First-principles data

Crystal & Symmetry & Case & Theory & Remark & Fermi contact hyperfine parameter a of ¹¹⁵In [MHz] & b(¹¹⁵In) (A∥ = a + 2b) [MHz] \\
\hline
InGaZnO4 & P2/m & Mn(Ga), Ga and Zn ordered in rows, charge -1, spin 5/2, about Cs symmetry, nucleus: In with 6 O at 2.17 to 2.23 Å, 3.66 Å from the atom with the most spin & DD-PBE0 on HSE06 geometries & the isotropic part lacks core polarization & 8.06 & 0.44 \\
cubic In2O3 & - & Mg(In)–Si(In) pair, charge +1, spin 1/2, on the In site with 6 O at a mean 2.18 Å and the In site with 6 O at a mean 2.19 Å, about C1 symmetry, nucleus: In with 6 O at 2.13 to 2.34 Å, 2.13 Å from the atom with the most spin & DD-PBE0 on HSE06 geometries & a lower, rearranged state exists; the isotropic part lacks core polarization & -124 & -2.75 \\
ZB InP & - & B(In)–H(i) pair, charge 0, spin 1/2, about C3v symmetry, nucleus: In with 4 P at 2.55 to 2.56 Å, 6.29 Å from the atom with the most spin, mean of 3 alike & r2SCAN on HSE06 geometries & this charge is never the stable one; the isotropic part lacks core polarization; in a test radical the isotropic part was over 25% off the all-electron value & 31.8 & 3.20 \\